Calculated properties

formula & symmetry & theory & result \\
\hline
Bi3Te2Se & P-3m1 & r²SCAN+rVV10 & average Bader volume per Bi atom 29.6 Å³; average Bader volume per Te atom 40.3 Å³; average Bader volume per Se atom 30.7 Å³ \\
Ce4SiBr6 & Pbam & r²SCAN+U & Ce 5d PDOS at E_F (states/eV/Ce atom) 0.67; Ce 4f PDOS at E_F (states/eV/Ce atom) 0.10; Si 3p PDOS at E_F (states/eV/Si atom) 0.031; Br 4p PDOS at E_F (states/eV/Br atom) 0.025 \\
NaOsCl6 & P42/m & r²SCAN+rVV10 & mean atoms-in-molecules (AIM) charge on Na 0.89 e; mean atoms-in-molecules (AIM) charge on Os 1.73 e; mean atoms-in-molecules (AIM) charge on Cl -0.44 e \\
AuAg4Sb & Pm & DFT (r2SCAN) & Sb 5p electron count per atom (filled states) 3.7; normalized first moment of the occupied Sb 5p projected density of states about E_F -3.68 eV \\
LiCeOTe & P4/nmm & DFT (r2SCAN) & magnitude of C_Q(O) 0.191 MHz; highest nuclear quadrupole resonance frequency of oxygen 0.053 MHz; electric field gradient (EFG) V_zz at tellurium nuclei 2.60 ×10²¹ V/m²; asymmetry parameter η of the Te EFG tensor 0.54 \\
ZnPt6Pd5 & Immm & DFT (r2SCAN) & absorptive part of the interband relative permittivity at 0.5 eV 147; absorptive part of the interband relative permittivity at 0.75 eV 82; absorptive part of the interband relative permittivity at 1 eV 58; absorptive part of the interband relative permittivity at 1.25 eV 42; absorptive part of the interband relative permittivity at 1.5 eV 32; absorptive part of the interband relative permittivity at 2 eV 20 \\
perovskite cupric selenite & Pnma & DFT (r2SCAN) & pressure coefficient of the band gap dE_g/dP 21.2 meV/GPa; calculated V(dE_g/dV) -1.11 eV; calculated slope of the minimum direct gap vs. ln(V/V_0) 2.53 eV; fractional change in magnetic moment per fractional change in volume 0.06; bulk modulus of elasticity 52.4 GPa \\
Al2Ir2CoTi2Mg & P-4m2 & DFT (r2SCAN) & density of states at the Fermi energy 0.42 per eV per atom \\
Rh8V & I4/mmm & DFT (r2SCAN) & distance between nearest rhodium atoms 2.60 Å; nearest-neighbour V–Rh distance 2.64 Å \\
In5Zn3Sr2 & P-4m2 & DFT (r2SCAN) & reflection dip wavelength λ_dip 520 nm; reflectivity at the dip wavelength 60 % \\
InPt6Mo & P4/mmm & DFT (r2SCAN) & total magnetic moment per atom 0.14 μB per atom \\
CsSb2S4 & P-1 & r²SCAN+rVV10 & electron effective mass m* 0.58 m₀ \\
Sr5Ge2Bi2 & Cmce & r²SCAN+rVV10 & formation energy per atom -0.88 eV per atom \\
AgYSrS3 & P2_1/m & DFT (r2SCAN) & pressure coefficient of the band gap dE_g/dP -37.5 meV/GPa; calculated V(dE_g/dV) 2.02 eV; calculated slope of the minimum direct gap vs. ln(V/V_0) 1.82 eV; bulk modulus of elasticity 53.9 GPa \\
DyCrO4 & I4122 & r²SCAN+U & formation energy per atom -2.81 eV per atom \\
CoY6I10 & P-1 & r²SCAN+rVV10 & cell volume per atom 36.1 Å³/atom \\